Computed values

monoclinic AsTaO$_4$ (No. 8) by r2SCAN+D3(BJ)-ATM -> calculated minimum vertical band gap 3.241 eV
tetragonal Rb$_2$SO$_2$F$_4$ (No. 139) by CAM-B3LYP -> calculated minimum vertical band gap 9.729 eV
monoclinic Ba$_2$CuAuO$_4$ (No. 12) by HSE06 -> calculated minimum vertical band gap 2.709 eV, hole effective mass (harmonic mean over directions) 1.259 m_0, G$_{Hill}$ 27.95 GPa, Young's modulus (Voigt–Reuss–Hill average) 75.13 GPa, Poisson's ratio (Voigt–Reuss–Hill average) 0.344, isotropic aggregate V$_P$ 4.039 km s⁻¹
In4AlSb5 (I-4m2), +2.25% shear strain between [110] and [001] by HSE06 -> calculated minimum vertical band gap 0.537 eV